Calculated properties

WVSiGe3 in Amm2 | DFT (PBEsol) (remark: without LO-TO splitting) | highest Γ-point phonon frequency: 325 cm-1